When CsSbTe₃ (P2₁/c) is calculated with r²SCAN+rVV10, the mass that the first step takes up as O2 is 1.3 %.
We ran r²SCAN+rVV10 on AsRb₃Te₄Tl (P3) and found that its mass that the first step takes up as O2 is 0.7 %.